First-principles data

amorphous form of InGaZnO4, Ga atom (bonded to 4 O; 3.45 Å from the defect) at an O vacancy (charge 0; the missing O was bonded to 1 In and 3 Zn; nearest metals In at 1.6 Å, Zn at 1.8 Å, Zn at 2.2 Å, Zn at 2.6 Å and In at 3.2 Å) | LAK on r2SCAN geometries (remark: such values missed their lab check; a learned potential made the glass) | ⁷¹Ga C_Q: 17.9 MHz